Computed values

Ba3 O9 Sr1 Ta2 (space group P-3m1), -1.2% isotropic strain within the (10-10) plane
functional: HISS
computed direct gap E_g,dir: 5.896 eV
E_strain: 2.764 meV per atom
average in-plane stress (σ_xx + σ_yy)/2 (tensile > 0): -2.442 GPa

ScInS2 (space group R-3m)
functional: r2SCAN+rVV10
computed direct gap E_g,dir: 1.552 eV

TiSi5C6 (space group P3m1)
functional: ωB97X
computed direct gap E_g,dir: 6.445 eV

AgSr2LaSe4 (space group P2/m)
functional: HISS
computed direct gap E_g,dir: 2.552 eV
m_h* (harmonic average over directions): 0.563 m_e
polycrystalline shear modulus in the Voigt-Reuss-Hill approximation: 24.02 GPa
Hill-averaged Young's modulus: 62.19 GPa
Poisson's ratio (Voigt–Reuss–Hill average): 0.295
longitudinal sound speed in the polycrystalline material: 3.937 km/s

O4 Rb3 V1 (space group I-42m), fixed K3VO4 cell
functional: DFT-HSE06
computed direct gap E_g,dir: 5.278 eV

Al1 As3 Ga1 In1 (space group Pmm2)
functional: HISS
computed direct gap E_g,dir: 1.678 eV

orthorhombic KNbO3, (010) in-plane biaxial strain of +1.6%, no out-of-plane cell relaxation
functional: MS-B86bl
computed direct gap E_g,dir: 3.555 eV

Ba3 Nb2 O9 Sr1 (space group P-3m1), +2.4% isotropic strain within the (0001) plane
functional: DFT-HSE06
computed direct gap E_g,dir: 4.291 eV

C1 Si1 (space group P42/mnm), uniaxial strain ∥ [100]: -3%
functional: GW (G0W0@r2SCAN)
computed direct gap E_g,dir: 3.654 eV
experiment: unstrained C1 Si1 (cubic, F-43m): smallest direct gap = 6.0 eV (300 K)

Hf1 O8 Ti3 (space group Pm)
functional: r2SCAN50
computed direct gap E_g,dir: 8.408 eV

Ag1 Au1 Cl6 (space group R-3)
functional: DFT-HSE06
computed direct gap E_g,dir: 1.584 eV

GaAl3N2P2 (space group Pm), +4.5% uniaxial strain along [001]
functional: evGW@r2SCAN
computed direct gap E_g,dir: 2.020 eV

Ga1 N5 Sc4 (space group I4/m)
functional: DFT-HSE06
computed direct gap E_g,dir: 2.437 eV

Ag1 Rb1 S4 Sc2 (space group P-6m2), fixed RbKSc2S4 cell
functional: DFT-PBEsol
computed direct gap E_g,dir: 1.842 eV

Al2 Ga1 In1 N4 (space group Amm2)
functional: LC-ωPBE
remark: doubtful: the run may have ended in a false, metastable or unconverged electronic or spin state
computed direct gap E_g,dir: 8.238 eV

Cs2 I4 In1 K1 (space group P2/m)
functional: CAM-B3LYP
computed direct gap E_g,dir: 6.376 eV